Calculated properties

With PBE+D3(BJ), we obtain for GaCuI₃Br [Cm] a mean bond length at the Br site for 3-fold coordination of 2.838 Å and a mean bond length at the I site for 3-fold coordination of 2.773 Å.

Calculations on Hf2AsO2Br [P21] with PBE yield a mean bond length at the Br site for 3-fold coordination of 2.827 Å.

Calculations on ordered MgBr₀.₅Cl₁.₅ [Cm] with PBE+D3(BJ) yield a mean bond length at the Br site for 3-fold coordination of 2.642 Å and a mean bond length at the Cl site for 3-fold coordination of 2.511 Å.

With PBE+D3(BJ), we obtain for GaCuIBr₃ [Cm] a mean bond length at the Br site for 3-fold coordination of 2.641 Å and a mean bond length at the I site for 3-fold coordination of 2.761 Å.

With PBE+D3(BJ), we obtain for ordered Mg₀.₅Zn₀.₅Br₀.₇₅Cl₁.₂₅ [P1] a mean bond length at the Br site for 3-fold coordination of 2.621 Å.

Calculations on SnCdI₃Br [Cm] with rev-vdW-DF2 yield a mean bond length at the Br site for 3-fold coordination of 2.934 Å and a mean bond length at the I site for 3-fold coordination of 3.103 Å.